[DFT-r2SCAN] TiMo3B8 (space group P-6m2, hexagonal): formation enthalpy = -0.59 eV atom⁻¹
[r²SCAN+rVV10] Ta3Ir3Bi2 (space group P21/c, monoclinic): magnetic moment = 0.00 Bohr magnetons per atom
[r²SCAN+rVV10] CrSeBr (space group F-43m, cubic): magnetic moment = 0.00 Bohr magnetons per atom
[r²SCAN+rVV10] MgHgZn2Te4 (space group I-4): atomic volume = 30.9 Å^3/atom
[DFT-HSE06] Ca4Y4Mn2Fe2GaZr3O24 (space group Cc, monoclinic): calculated energy band gap = 2.57 eV
[r²SCAN+DMFT at 600 K with a fixed double counting, paramagnetic] Y2Fe3RhGe4 (space group P-4m2), double counting: fixed, bands: r2scan, kelvin: 600: energy gap from paramagnetic DMFT = 0.0 eV
[DFT-r2SCAN] Ga2HfO5 (space group P2/m, monoclinic): formation enthalpy = -2.69 eV atom⁻¹
[r²SCAN+rVV10] Li5AsO (space group C2/c): calculated density = 2.41 g/cm^3, energy relative to competing phases = 34 meV/atom, energy of cohesion = 3.29 eV atom⁻¹
[r²SCAN+rVV10] Cu3VS3 (space group Cm, monoclinic): max. atomic moment = 1.27 μ_B, μ_0M_s = 0.01 T, modulus of the electron spin polarization P(EF) = 10 %, E(lowest non-FM order) − E(FM) = -72 meV per magnetic atom
[r²SCAN+rVV10] Pb3O2 (space group P21/m, monoclinic): formation enthalpy = -1.00 eV atom⁻¹
[DFT-r2SCAN] TiGeRuO6 (space group Pc, monoclinic): atomic volume = 10.1 Å^3/atom
[r²SCAN+rVV10] Cs2BaTiSe5 (021) surface (space group Pnma, orthorhombic): surface energy = 0.27 J m-2